[r2SCAN+D3(BJ)] MoSeTe in P2₁/m, #11, atomically thin sheet, 3 layers: WF = 4.8 eV